Simulation summary

Q: What does PBEsol give for CsThS2F (space group P2_1/m, no. 11)?
A: The Debye temperature derived from elastic moduli is 156.1 K.

Task: estimate the PBEsol result for the Ru-Pb compound RuPb2 (space group I4/mcm, no. 140).
Answer: Debye temperature derived from elastic moduli 224.2 K

Q: What does PBEsol give for the Ni-Zn-Al compound Ni4ZnAl (space group C2/m, no. 12)?
A: The Debye temperature derived from elastic moduli is 431.9 K.

Q: What does PET-MAD-S 1.6 (machine-learned potential) give for Ga3Al2P4Sb (space group Cm, no. 8)?
A: The Debye temperature derived from elastic moduli is 396.2 K.

Q: What does MACE-MPA-0+D3(BJ) (machine-learned potential) give for sodium silver aluminum selenide (NaAgAl2Se4) (space group I-4, no. 82)?
A: The Debye temperature derived from elastic moduli is 164.0 K.

Q: What does PBEsol give for the Ta-Au-Zn compound TaAuZn2 (space group Cmmm, no. 65)?
A: The Debye temperature derived from elastic moduli is 267.0 K.

Task: estimate the HSE06 result for Al4P2BiAs (space group I-4, no. 82).
Answer: Debye temperature derived from elastic moduli 375.5 K

Q: What does SevenNet-l3i5 (machine-learned potential) give for Hf8Ti4OsRu3 (space group I4/mmm)?
A: The Debye temperature derived from elastic moduli is 174.1 K.

Task: estimate the MACE-MPA-0 (machine-learned potential) result for tantalum vanadium nitride (TaVN) (space group Cm, no. 8).
Answer: Debye temperature derived from elastic moduli 407.6 K

Q: What does PET-OMAD-S (machine-learned potential) give for K4AuBr2Cl (space group P2/m)?
A: The Debye temperature derived from elastic moduli is 152.7 K.

Q: What does PBEsol give for the Hf-Zr-Pt-Au compound HfZrPtAu (space group P4mm, no. 99)?
A: The Debye temperature derived from elastic moduli is 266.0 K.

Q: What does PBEsol give for the Ir-Co-Al compound IrCo2Al4 (space group Cmmm, no. 65)?
A: The Debye temperature derived from elastic moduli is 497.8 K.

Task: estimate the SevenNet-0 (machine-learned potential) result for ordered Al0.75In1.25O3 (space group Imm2, no. 44).
Answer: Debye temperature derived from elastic moduli 387.3 K

Q: What does PBEsol give for molybdenum aluminum carbide (Mo2AlC) (space group R3m, no. 160)?
A: The Debye temperature derived from elastic moduli is 581.0 K.

Q: What does r²SCAN give for yttrium bismuth telluride (Y3BiTe2) (space group C2/m, no. 12)?
A: The Debye temperature derived from elastic moduli is 230.2 K.

Q: What does MACE-MPA-0 (machine-learned potential) give for Hf6PdRhCo2Cu2Al6 (space group P-6)?
A: The Debye temperature derived from elastic moduli is 318.2 K.

Q: What does MACE-MPA-0 (machine-learned potential) give for Sc3RuCoAlGa3 (space group P-6, no. 174)?
A: The Debye temperature derived from elastic moduli is 409.8 K.

Q: What does r²SCAN give for Y3Ga2Ge2 (space group C2/m)?
A: The Debye temperature derived from elastic moduli is 342.3 K.

Task: estimate the PBEsol result for lanthanum aluminum germanide (La8Al2Ge) (space group C2/m, no. 12).
Answer: Debye temperature derived from elastic moduli 148.6 K

Task: estimate the MACE-MPA-0 (machine-learned potential) result for Y2Ag2Te3Se (space group P-3m1, no. 164).
Answer: Debye temperature derived from elastic moduli 184.0 K

Q: What does PBEsol give for CaPt2Au4 (space group I4/mmm)?
A: The Debye temperature derived from elastic moduli is 210.3 K.

Task: estimate the HSE06 result for Ba4Sr2N3H3 (space group C2/m).
Answer: Debye temperature derived from elastic moduli 242.0 K

Q: What does PBEsol give for hafnium zinc carbide (Hf2ZnC) (space group Cmcm, no. 63)?
A: The Debye temperature derived from elastic moduli is 329.6 K.

Q: What does PET-OMat-S (machine-learned potential) give for Sc4BiTe2S (space group Pmmm, no. 47)?
A: The Debye temperature derived from elastic moduli is 259.7 K.

Task: estimate the r²SCAN result for CdHg3S2TeSe (space group Amm2).
Answer: Debye temperature derived from elastic moduli 147.4 K

Q: What does MACE-MPA-0 (machine-learned potential) give for Sc2In2TeSe3 (space group R3m, no. 160)?
A: The Debye temperature derived from elastic moduli is 198.8 K.

Q: What does PET-OMat-S (machine-learned potential) give for the Ag-Al-Ga compound Ag12Al5Ga (space group P-62m, no. 189)?
A: The Debye temperature derived from elastic moduli is 263.3 K.

Q: What does PBEsol give for Hf3BSe3 (space group P2_1/m, no. 11)?
A: The Debye temperature derived from elastic moduli is 309.9 K.

Task: estimate the PET-OMAD-S (machine-learned potential) result for niobium sulfide (Nb2S5) (space group C2/c, no. 15).
Answer: Debye temperature derived from elastic moduli 300.5 K

Q: What does EAM (force field) give for Fe4Pd2Pt3 (space group Fmm2)?
A: The Debye temperature derived from elastic moduli is 293.2 K.

Q: What does MACE-MPA-0+D3(BJ) (machine-learned potential) give for magnesium mercury oxide (Mg2HgO3) (space group C2/m, no. 12)?
A: The Debye temperature derived from elastic moduli is 367.1 K.

Q: What does PET-MAD-S 1.6 (machine-learned potential) give for LiSrMgSiN3 (space group C2/m, no. 12)?
A: The Debye temperature derived from elastic moduli is 649.6 K.